DFT results

lanthanum yttrium oxide (P3m1, #156), neutral vacancy on the La sublattice (V_La), 30-atom cell by HSE06 hybrid DFT -> computed widest gap near the Fermi level 4.985 eV, computed gap between filled and empty levels 0.215 eV, net spin moment of the cell 3 μB, largest spin moment on one atom 0.313 μB